{"formula": "the reaction CH2CH2CCCHCHC* + O* → CHCH2CCCHCHC* + OH* on Ir(211)", "xc": "r2SCAN+rVV10//rev-vdW-DF2", "remark": "not checked against measurements", "reaction energy relative to isolated adsorbed species, without coadsorbate interactions [eV]": -0.05}
{"formula": "the reaction SiH4* → SiH3* + H* on Mo(110) precovered with 7.1 F per nm²", "case": "1.12 nm² cell", "xc": "r2SCAN+rVV10//rev-vdW-DF2", "remark": "not checked against measurements; the layer rearranges into a higher form than its reference, and a lower one may exist; an adsorbed state may be short-lived; it may split as it lands", "reaction energy relative to isolated adsorbed species, without coadsorbate interactions [eV]": -0.18}
{"formula": "Cu2O(100) slab with 5.6 bridge-bonded OH per nm² (native Cu oxide model)", "case": "reaction [C6H6N]* + MoCl5 → Cl* + [C6H6N]MoCl4 at a full inhibitor layer of aniline (bound by aniline + OH* → C6H6N* + H2O; 4.2 per nm²), 1.43 nm² surface unit cell", "xc": "HSE06-D3(BJ)//r2SCAN+rVV10", "remark": "not checked against measurements; a surface atom is drawn up, over an unknown barrier; other bonds change too", "reaction energy to the fully separated products, referenced to the separated reactants [eV]": 0.48}
{"formula": "fluorinated α-Al2O3(0001) with 15.3 F/nm²", "case": "ligand transfer F* + AlCl(CH3)2 → Cl* + AlF(CH3)2, which hands Cl to a top Al atom (originally bonded to 3 O and 3 F), surface unit cell of 1.37 nm²", "xc": "RPBE//r2SCAN+rVV10", "remark": "not checked against measurements; a surface atom is also pulled from its site; the product has a lower form", "energy of the separated products relative to the separated reactants [eV]": 1.75, "E_des of the gaseous product [eV]": 0.71}
{"formula": "Al(CH3CH(CH2)CH3)3Cl* → Al(CH3CH(CH2)CH3)2Cl* + CH3CH(CH2)CH3* on the Al/Ni-terminated NiAl(110) surface", "xc": "r2SCAN+rVV10//rev-vdW-DF2", "remark": "this method puts whole depositions too far uphill", "reaction energy relative to isolated adsorbed species, without coadsorbate interactions [eV]": -0.67}
{"formula": "the reaction SiH3SiH2SiH2* → SiH3SiH2* + SiH2* on Ru/Si-terminated CsCl-type RuSi(110)", "xc": "RPBE//rev-vdW-DF2", "remark": "not checked against measurements; an adsorbate has partly split; a bond is so stretched that an adsorbate may be little more than its pieces", "reaction energy relative to isolated adsorbed species, without coadsorbate interactions [eV]": 0.10}
{"formula": "the reaction CH3NH2* → CH2NH2* + H* on Si-terminated NiSi2(111)", "xc": "r2SCAN+rVV10//rev-vdW-DF2", "remark": "not checked against measurements", "reaction energy relative to isolated adsorbed species, without coadsorbate interactions [eV]": 0.27}
{"formula": "dissociation of adsorbed RuCl2(CO)3 into adsorbed RuCl(CO)3 and Cl on Ru(0001)", "xc": "rev-vdW-DF2", "remark": "this method puts whole depositions too far uphill", "reaction energy relative to isolated adsorbed species, without coadsorbate interactions [eV]": -0.90}
{"formula": "Si22C22O33H66 supercell representing low-k OSG (SiCOH) with one terminal methyl per Si", "case": "reaction Si-CH3 + HCl → Si-Cl + CH4 of one molecule with one Si-CH3 bond, one site picked for a low-lying product, d(Si–C) = 1.85 Å, attacked Si bound to 2 O + 2 C, leaving C to 3 H + 1 Si, ∠Si–C–X = 110°, 111°, 112°", "xc": "r2SCAN on r2SCAN+rVV10 geometries", "remark": "the same calculation in r2SCAN+rVV10 missed its lab check on reaction energies; the glass is a bond-switching model", "reaction energy E_rxn (w.r.t. the isolated molecule and bare glass, by-product outgassed, negative if downhill) [eV]": -1.25}
{"formula": "dissociation of adsorbed Al(N(CH3)2)3 into adsorbed Al(N(CH3)2)2 and N(CH3)2 on Al/Sc-terminated Al3Sc(111)", "xc": "rev-vdW-DF2", "remark": "this method puts whole depositions too far uphill", "reaction energy relative to isolated adsorbed species, without coadsorbate interactions [eV]": 0.03}
{"formula": "amorphous SiO2 dried to 1.4 free OH per nm², with strained Si atoms exposed", "case": "reaction Si3H8 → SiH2(SiH3)* + SiH3* (opening one of the surface's Si-O bonds), 1.45 nm² surface unit cell", "xc": "optB88-vdW//r2SCAN+rVV10", "remark": "not checked against measurements; one patch of a glass that a learned potential made; the slab has a lower form", "ΔE, separated reactants → adsorbed products [eV]": -1.47}
{"formula": "C2H5* → CH3CH* + H* on N/Ti-terminated TiN(100)", "xc": "optB88-vdW//rev-vdW-DF2", "remark": "not checked against measurements", "reaction energy relative to isolated adsorbed species, without coadsorbate interactions [eV]": 1.43}
{"formula": "bond scission step SiI2N(C(CH3)(NCH3))(CH3)* → SiIN(C(CH3)(NCH3))(CH3)* + I* on the Si termination of CoSi2(111)", "xc": "optB88-vdW//rev-vdW-DF2", "remark": "not checked against measurements", "reaction energy relative to isolated adsorbed species, without coadsorbate interactions [eV]": -0.30}
{"formula": "hydrogenated amorphous silicon carbonitride (SiCN:H) with 39% H (modelled as Si36N22C28H54)", "case": "reaction Si-C + H2O → Si-OH + H-C of one molecule with one Si-C bond, at one 1.89 Å bond picked as typical, with the attacked Si bonded to 3 N and 1 C, and the leaving C to 2 H and 2 Si at angles of 107°, 110° and 115° to the bond", "xc": "rev-vdW-DF2 on r2SCAN+rVV10 geometries", "remark": "the same calculation in r2SCAN+rVV10 missed its lab check on reaction energies; the glass is a bond-switching model", "E(product) − E(empty glass) − E(free molecule) [eV]": 0.27}
{"formula": "reaction Mo(N(CH3)2)(NH)* → Mo(HN(CH3)2)N* on Mo/N-terminated β-Mo2N(001)", "xc": "optB88-vdW//rev-vdW-DF2", "remark": "this method puts whole depositions too far uphill; the program warned about an electronic state", "reaction energy relative to isolated adsorbed species, without coadsorbate interactions [eV]": 0.71}
{"formula": "CH2C(C)NC* dissociation into CH2CC* and CN* on the Co/Si-terminated CoSi(100) surface", "xc": "rev-vdW-DF2", "remark": "not checked against measurements", "reaction energy relative to isolated adsorbed species, without coadsorbate interactions [eV]": 0.52}
{"formula": "clean, fully strained Si0.75Ge0.25(001)-2×1, lattice-matched in plane to Si (strain −1.0%)", "case": "reaction Al (adatom) + Si (top layer) → Al (top layer) + Si (adatom) (an adatom's exchange into the top layer), surface cell area 2.36 nm²", "xc": "RPBE//r2SCAN+rVV10", "remark": "not checked against measurements; one random arrangement of the alloy", "reaction energy ΔE [eV]": 0.28}
{"formula": "F ligand detachment on Al-terminated Al3Ta(110) (Al(CH3CH(CH2)CH3)F → Al(CH3CH(CH2)CH3) + F, all species adsorbed)", "xc": "RPBE//rev-vdW-DF2", "remark": "this method puts whole depositions too far uphill", "reaction energy relative to isolated adsorbed species, without coadsorbate interactions [eV]": 0.58}
{"formula": "otherwise H-covered Si(001)-2×1, strained by −3.0% in its plane", "case": "reaction Cl* + H* → HCl(g) (recombinative desorption) with one atom from each of two neighbouring top atoms that aren't dimerised (SiH-Cl and SiH-H), 2.22 nm² cell", "xc": "rev-vdW-DF2//r2SCAN+rVV10", "remark": "not checked against measurements", "energy change of reaction, final state = separated products [eV]": 0.80, "ΔE_rxn (adsorbed products, before desorption) [eV]": 0.68, "product desorption energy [eV]": 0.12}
{"formula": "the reaction N(CH3)2* → CH3NCH2* + H* on Si-terminated TiSi(210) (axes b < c < a)", "xc": "rev-vdW-DF2", "remark": "not checked against measurements", "reaction energy relative to isolated adsorbed species, without coadsorbate interactions [eV]": 0.10}
{"formula": "reaction AlF* + H* → Al* + HF* on Al/Ir-terminated IrAl(110)", "xc": "r2SCAN+rVV10//rev-vdW-DF2", "remark": "this method puts whole depositions too far uphill", "reaction energy relative to isolated adsorbed species, without coadsorbate interactions [eV]": 2.84}
{"formula": "decomposition of SiH4* to SiH3* + H* over silicon-terminated tetragonal MoSi2(112) with preadsorbed oxygen (12.1 atoms/nm²)", "case": "1.24 nm² surface supercell", "xc": "r2SCAN+rVV10//rev-vdW-DF2", "remark": "not checked against measurements; the surface itself rearranges; the layer has a lower arrangement that the search missed; may include a further rebuilding of the surface", "reaction energy relative to isolated adsorbed species, without coadsorbate interactions [eV]": -0.55}
{"formula": "surface reaction SiI3N(C(CH3)(NCH3))(CH3)(ads) → SiI2N(C(CH3)(NCH3))(CH3)(ads) + I(ads) on δ-Ni2Si(100) (Ni termination, b < a < c setting)", "xc": "r2SCAN+rVV10//rev-vdW-DF2", "remark": "not checked against measurements; a lower, chelated state may have been missed", "reaction energy relative to isolated adsorbed species, without coadsorbate interactions [eV]": -2.33}
{"formula": "cleavage of surface-bound SiHN(C(CH3)(NCH3))(CH3) into SiN(C(CH3)(NCH3))(CH3) and H adsorbates on MnP-type RhSi(011) with silicon termination (lattice constants b < a < c)", "xc": "optB88-vdW//rev-vdW-DF2", "remark": "not checked against measurements", "reaction energy relative to isolated adsorbed species, without coadsorbate interactions [eV]": -0.02}
{"formula": "dissociation of adsorbed CH3N(CH)NH into adsorbed CH3N(CH)N and H on Pt(111)", "xc": "r2SCAN+rVV10//rev-vdW-DF2", "remark": "not checked against measurements", "reaction energy relative to isolated adsorbed species, without coadsorbate interactions [eV]": 0.17}
{"formula": "non-crystalline TiO2 with 4.1 surface OH groups per square nanometer", "case": "reaction O-H* + Ti(NMe2)4 → O-Ti(NMe2)3* + HNMe2 (Ti(NMe2)4 = tetrakis(dimethylamido)titanium) at a full inhibitor layer of acetic acid (bound by AcOH + OH* → C2H3O2* + H2O; 4.1 per nm²), less one molecule per cell,, 1.46 nm² surface unit cell", "xc": "HSE06-D3(BJ)//r2SCAN+rVV10", "remark": "not checked against measurements; one patch of a glass that a learned potential made", "ΔE, separated reactants → adsorbed products [eV]": -2.31, "reaction energy to the fully separated products, referenced to the separated reactants [eV]": -1.85}
{"formula": "dissociation of adsorbed Al(N(CH3)2)2F into adsorbed Al(N(CH3)2)2 and F on Al-terminated Al3Ti(110)", "xc": "rev-vdW-DF2", "remark": "this method puts whole depositions too far uphill", "reaction energy relative to isolated adsorbed species, without coadsorbate interactions [eV]": 0.47}
{"formula": "Si-rich hydrogenated amorphous silicon nitride (a-SiN:H, 13 at.% H, Si52N56H16 supercell)", "case": "reaction Si-N + NH3 → Si-NH2 + H-N of one molecule with one Si-N bond, at one 1.75 Å bond picked for a low transition state, with the attacked Si bonded to 3 N and 1 Si, and the leaving N to 1 H and 2 Si at angles of 109° and 123° to the bond", "xc": "r2SCAN on r2SCAN+rVV10 geometries", "remark": "the same calculation in r2SCAN+rVV10 missed its lab check on reaction energies; the glass is a bond-switching model; the attacked bond doesn't fully break", "E(product) − E(empty glass) − E(free molecule) [eV]": -0.17}
{"formula": "reaction Ti(N(CH3)2)2* → Ti(N(CH3)2)* + N(CH3)2* on Si/Ti-terminated C54-TiSi2(131) (axes a < b < c)", "xc": "rev-vdW-DF2", "remark": "this method puts whole depositions too far uphill", "reaction energy relative to isolated adsorbed species, without coadsorbate interactions [eV]": 1.09}
{"formula": "hydroxylated m-ZrO2(-111) slab carrying 4.5 bridging OH per nm²", "case": "reaction [C4H11O3P]* + Ru(tmm)(CO)3 → [C4H11O3P]Ru(tmm)(CO)2* + CO (Ru(tmm)(CO)3 = tricarbonyl(trimethylenemethane)ruthenium) at a full inhibitor layer of butylphosphonic acid (bound by BuPO3H2 + OH* → PC4H10O3* + H2O; 4.5 per nm²), 1.33 nm² surface unit cell", "xc": "optB88-vdW//r2SCAN+rVV10", "remark": "not checked against measurements; the reference layer relaxed to a lower form; the separated products may be too high", "reaction energy to the fully separated products, referenced to the separated reactants [eV]": 1.84}
{"formula": "bare Cu(111)", "case": "reaction EtOH → OEt* + H* (by O-H scission; EtOH = ethanol), 0.88 nm² cell", "xc": "rev-vdW-DF2//r2SCAN+rVV10", "remark": "not checked against measurements", "annealed-surface reaction energy, separated reactants to adsorbed products [eV]": -0.47}
{"formula": "RuAl(110) with 4.0 F per nm² on the terrace", "case": "etch step *AlF + *F → AlF2(g) (the Al is an adatom, and takes F from the terrace), surface unit cell of 1.00 nm²", "xc": "r2SCAN+rVV10", "remark": "not checked against measurements; r2SCAN+rVV10's magnetism here may be an artefact; the open-shell product is less sure", "ΔE_rxn including desorption of the products [eV]": 3.00}